Simulation summary

crystal, case, method, remark, oxygen K-edge XAS onset (0.25 Mb cross-section threshold) [eV], intensity-weighted mean energy of the O K-edge absorption (528–548 eV) [eV], energy position of peak 1 of 3 in the O K-edge X-ray absorption near-edge structure [eV], O K-edge absorption peak energy (2nd of 3 peaks) [eV], O K-edge absorption peak energy (3rd of 3 peaks) [eV]
amorphous In-Ga-Zn-O (In:Ga:Zn = 2:3:1), "O atom (neighbours Ga at 1.86 Å (which has 5 O), Ga at 1.90 Å (4 O), In at 2.12 Å (6 O)), undefected host, quenched structure no. 6, broadening width 1 eV, energies corrected to reproduce the experimental peak in ZnO", r²SCAN with a full core hole, such values missed their lab check; a learned potential made the glass, 531.88, 538.79, 533.9, 538.7, 542.7